- Ti4S2Te3Se3 [Pm]: r2SCAN+rVV10 formation energy -1.1 eV per atom
- K$_4$IrS$_4$ [C2/m, monoclinic]: vdW-DF-cx (remark: not the ground state; doubtful: it includes the strain energy of another functional's geometry) formation energy -0.9 eV per atom
- Ti3SSe3Te2 [P3m1]: rev-vdW-DF2 formation energy -1.1 eV per atom
- FeN3O3Br [P63mc]: r2SCAN+rVV10 (remark: doubtful: it includes the strain energy of another functional's geometry) formation energy -0.2 eV per atom